First-principles data

Within DD-PBE0 on HSE06 geometries, the Sn<sub>Hf</sub>–W<sub>Hf</sub> center in baddeleyite-type HfO<sub>2</sub> (charge 0, spin 1, about C1 symmetry, nucleus: Hf with 7 O at 2.04 to 2.25 Å, 3.41 Å from the atom with the most spin) (remark: hardly checked against measurements for such a metal; the isotropic part lacks core polarization) is found to have an isotropic ¹⁷⁷Hf hyperfine coupling a of 5.97 MHz and an axial ¹⁷⁷Hf hyperfine coupling b (A∥ = a + 2b) of 0.22 MHz.